First-principles data

Compound & Space group & System & Functional & Remark & Result \\
\hline
Pd6GaSb & No. 123 & - & DFT-r2SCAN & - & volume 15.4 Å³ per atom \\
TlIn18Sb5S36 & Pm & (011) surface & DFT-r2SCAN & perhaps lowered by a distortion & surface energy 0.29 J/m² \\
PaO(BO3) & C2/m & - & r²SCAN+rVV10 & - & computed least direct gap 2.89 eV \\
W3Ni4Pt2 & P21/m & - & DFT-r2SCAN & - & formation energy -0.11 eV per atom \\
Cs4Pr6OsI13 & C2/m & (010) surface & r²SCAN+rVV10 & - & surface energy 0.19 J/m² \\
Ag3NbS4(100) & No. 215 & - & DFT-r2SCAN & may be polar & surface energy 0.50 J/m² \\
Co2Ni2Pt5 & No. 139 & - & DFT-r2SCAN & - & volume 13.5 Å³ per atom \\
LuZn8Co15S32 & No. 160 & - & DFT-r2SCAN & - & shear modulus 54 GPa; Young's modulus 139 GPa \\
ScTiCo2Si2 & P21/c & (10-1) surface & DFT-r2SCAN & - & surface energy 2.12 J/m² \\
cubic perovskite cesium magnesium chloride(100) & - & - & r²SCAN+rVV10 & from the mean of two faces 1.8 eV apart; about 1.2 eV more on a face of like energy & semilocal ionisation energy 6.84 eV; semilocal electron affinity 1.79 eV \\
AgAsO3 & No. 34 & - & DFT-r2SCAN & - & magnetic moment 0.00 μB per atom \\
SrLaAlGeO6 & No. 129 & Au in an interstitial position (Au_i) & r²SCAN, against HSE06's band edges & - & defect's donor level, below the conduction-band bottom 1.39 eV; defect's deepest level, from the nearer band edge 2.16 eV; defect's acceptor level, above the valence-band top 3.79 eV \\
Ba4Sr5Mn8GeO27 & No. 166 & - & DFT-r2SCAN & - & largest atomic moment 2.42 μB; magnetisation 0.00 T; lead of parallel spins over the best other order -121 meV per magnetic atom \\
Ba2Sc4Os2SnGe & P4/nmm & - & DFT-PBEsol & - & shear modulus 30 GPa; Young's modulus 76 GPa \\
Cu3Ga3Te4Se2(201) & No. 5 & - & r²SCAN+rVV10 & - & surface energy 0.57 J/m² \\
Ni2ZnGe3 & No. 224 & - & DFT-r2SCAN & - & formation energy -0.17 eV per atom \\
InRh3Te2S3(100) & No. 19 & - & r²SCAN+rVV10 & - & surface energy 1.02 J/m² \\
KCa7GaSn6Te7O42 & No. 143 & - & r²SCAN+rVV10 & - & formation energy -1.98 eV per atom \\
TiPd4Zn3(110) & No. 229 & - & DFT-r2SCAN & - & surface energy 1.26 J/m² \\
Zr2NbC3 & No. 70 & - & DFT-r2SCAN & - & magnetic moment 0.00 μB per atom \\
Ca3YO3N & No. 121 & - & DFT-r2SCAN & - & bulk modulus 120 GPa \\
SrSc4InON2 & Cmcm & - & DFT-r2SCAN & the magnetic order is undecided & largest atomic moment 0.09 μB; magnetisation 0.05 T; size of the spin polarisation at Fermi level 23 % \\
Ca3Y4F18 & I-43m & - & DFT-r2SCAN & - & density 4.37 g/cm³; energy above competing phases 70 meV/atom; cohesive energy 5.87 eV/atom \\
Sr2AuAs & No. 225 & - & G0W0 with spin-orbit coupling & - & computed band gap 0.90 eV \\